Task: estimate the DFT-r2SCAN result for the (102) Fe₈Co₂Ga surface (No. 12).
Answer: surface formation energy 2.39 J/m^2

Q: What does DFT-r2SCAN give for the (10-10) Nb₂VCo₃ surface (No. 194)?
A: The surface formation energy is 2.89 J/m^2.

Q: What does DFT-r2SCAN give for the (100) Ta₆Mo surface (No. 12)?
A: The surface formation energy is 2.79 J/m^2.

Q: What does r²SCAN+rVV10 give for the (100) ordered HgSn₀.₅Si₀.₅As₂ surface (No. 82)?
A: The surface formation energy is 0.72 J/m^2.

Q: What does DFT-r2SCAN give for the (012) ScCrC₂ surface (No. 59)?
A: The surface formation energy is 2.07 J/m^2.

Task: estimate the DFT-r2SCAN result for the (210) NbSi surface (No. 62).
Answer: surface formation energy 1.31 J/m^2

Q: What does DFT-r2SCAN give for the (210) Hf₃Si₂ surface (No. 127)?
A: The surface formation energy is 2.39 J/m^2.

Q: What does r²SCAN+rVV10 give for the (210) LaTeCl surface (No. 62)?
A: The surface formation energy is 0.62 J/m^2.

Q: What does r²SCAN+rVV10 give for the (112) Ga₂GeSe surface (No. 115)?
A: The surface formation energy is 0.73 J/m^2.

Task: estimate the DFT-r2SCAN result for the (10-14) Ra₃ZnO₄ surface (No. 167).
Answer: surface formation energy 0.61 J/m^2

Q: What does DFT-r2SCAN give for the (11-20) CaZnSeS surface (No. 156)?
A: The surface formation energy is 0.31 J/m^2.

Q: What does DFT-r2SCAN give for the (100) Ca₃Zr₂O₇ surface (No. 63) (remark: perhaps lowered by a distortion)?
A: The surface formation energy is 1.16 J/m^2.

Q: What does DFT-r2SCAN give for the (110) Sn₅SbTe₄ surface (No. 139)?
A: The surface formation energy is 0.24 J/m^2.

Q: What does DFT-r2SCAN give for the (11-22) TiRu₆P₄ surface (No. 187)?
A: The surface formation energy is 2.08 J/m^2.

Task: estimate the r²SCAN+rVV10 result for the (013) Sc₃Ni₄Ge₄ surface (No. 71) (treated as non-magnetic).
Answer: surface formation energy 1.98 J/m^2

Q: What does DFT-r2SCAN give for the (130) Ti₃Bi surface (No. 63)?
A: The surface formation energy is 1.04 J/m^2.

Task: estimate the DFT-r2SCAN result for the (100) Mg₆TiO₈ surface (No. 225).
Answer: surface formation energy 1.06 J/m^2

Task: estimate the DFT-r2SCAN result for the (0001) Ag₆VF₁₂ surface (No. 148).
Answer: surface formation energy 0.20 J/m^2

Task: estimate the r²SCAN+rVV10 result for the (0001) ScMgSbTe surface (No. 186).
Answer: surface formation energy 0.76 J/m^2

Q: What does DFT-r2SCAN give for the (10-1) surface of Ga8O5(BO4)(BO3)3 (Cm)?
A: The surface formation energy is 1.01 J/m^2.

Q: What does DFT-PBEsol give for the (210) ZrTa₃N₄ surface (No. 221) (remark: perhaps lowered by a distortion)?
A: The surface formation energy is 2.05 J/m^2.

Task: estimate the r²SCAN+rVV10 result for the (120) surface of K5AsS4Br2 (Amm2).
Answer: surface formation energy 0.30 J/m^2

Q: What does DFT-r2SCAN give for the (10-13) surface of Ti2Mn4Al3 (P-3m1)?
A: The surface formation energy is 1.74 J/m^2.

Q: What does DFT-r2SCAN give for the (10-11) AlTi₂V₂N₃ surface (No. 194)?
A: The surface formation energy is 2.00 J/m^2.

Q: What does DFT-r2SCAN give for the (10-12) AlGe surface (No. 194)?
A: The surface formation energy is 0.14 J/m^2.

Q: What does DFT-r2SCAN give for the (100) surface of defect chalcopyrite CdGa2S4 (I-4)?
A: The surface formation energy is 0.58 J/m^2.

Q: What does DFT-r2SCAN give for the (100) SrAg₂GeS₄ surface (No. 23) (remark: perhaps lowered by a distortion)?
A: The surface formation energy is 0.32 J/m^2.

Q: What does DFT-r2SCAN give for the (001) surface of Hf4GaSi (P4/mcc)?
A: The surface formation energy is 2.20 J/m^2.

Q: What does DFT-r2SCAN give for the (10-10) surface of ZrNbHgC (P-3m1)?
A: The surface formation energy is 1.82 J/m^2.

Q: What does DFT-r2SCAN give for a (100)-oriented surface of cubic strontium molybdate(IV)?
A: The surface formation energy is 1.31 J/m^2.

Task: estimate the r²SCAN+rVV10 result for the (111) In₂GeS surface (No. 115).
Answer: surface formation energy 0.71 J/m^2

Task: estimate the DFT-r2SCAN result for the (111) surface of CdAl4O7 (C2/c).
Answer: surface formation energy 1.35 J/m^2